Calculated properties

* a-In-Zn-O (cation ratio In:Zn = 2:1), In atom (neighbours O at 2.02, 2.08, 2.16 and 2.18 Å; H at 1.85 Å; nearest metal In at 3.17 Å; 1.85 Å from the defect) at an O vacancy with one H 3.1 Å away (charge -1; as H on metal; the missing O was bonded to 3 In; the metals nearest to the vacant site are In at 1.5 Å, In at 2.1 Å, In at 2.4 Å, Zn at 2.4 Å and In at 3.6 Å): r2SCAN meta-GGA (remark: not checked against measurements; a learned potential made the glass; it may ionize in a larger cell; metals trap two of the electrons, and in HSE06 such forms are almost never as stable as charge +1; includes a lasting rearrangement of the glass; without the cell's charged background, about 0.2 eV higher per unit of positive charge; with the core hole its sign may differ) initial-state In 1s core-level shift (CLS) from the mean In binding energy in the defect-free film 0.01 eV, initial-state contribution to the In 1s binding energy shift, referenced to the same atom with no defect present 0.15 eV
* In-Ga-Zn oxide (amorphous, 3:1:2 metal atomic ratio), In atom (bonded to 5 O; 3.97 Å from the defect) at an O vacancy holding two H (charge 0; as two H on metals; the missing O was bonded to 4 In; nearest metals In at 2.1 Å, In at 2.2 Å, In at 2.5 Å, In at 2.5 Å and Ga at 3.6 Å): r2SCAN meta-GGA (remark: not checked against measurements; a learned potential made the glass; with the core hole its sign may differ) initial-state In 1s core-level shift (CLS) from the mean In binding energy in the defect-free film 0.53 eV, initial-state contribution to the In 1s binding energy shift, referenced to the same atom with no defect present 0.13 eV
* In-Ga-Zn oxide (amorphous, 10:1:1 metal atomic ratio), In atom (with a share of the trapped electrons; neighbours O at 2.09, 2.10, 2.10 and 2.32 Å; nearest metal In at 3.02 Å; 2.13 Å from the defect) at an O vacancy holding one H (charge -1; as H on metal; the missing O was bonded to 2 In and 1 Ga; nearest metals In at 1.6 Å, In at 2.1 Å, Ga at 2.4 Å, Zn at 3.6 Å and In at 3.9 Å): r2SCAN meta-GGA (remark: not checked against measurements; a learned potential made the glass; it may ionize in a larger cell; metals trap two of the electrons, and in HSE06 such forms are almost never as stable as charge +1; without the cell's charged background, about 0.2 eV higher per unit of positive charge; with the core hole its sign may differ) initial-state In 1s core-level shift (CLS) from the mean In binding energy in the defect-free film 0.20 eV, initial-state contribution to the In 1s binding energy shift, referenced to the same atom with no defect present 0.12 eV
* a-In-Zn-O (cation ratio In:Zn = 1:2), In atom (bonded to 4 O; to 5 O without the defect; 2.13 Å from the defect) at an O vacancy (charge 0; the missing O was bonded to 2 In and 1 Zn; nearest metals In at 1.6 Å, Zn at 1.6 Å, In at 2.1 Å, Zn at 2.9 Å and Zn at 3.2 Å): r2SCAN meta-GGA (remark: not checked against measurements; a learned potential made the glass; with the core hole its sign may differ) initial-state In 1s core-level shift (CLS) from the mean In binding energy in the defect-free film 0.16 eV, initial-state contribution to the In 1s binding energy shift, referenced to the same atom with no defect present 0.54 eV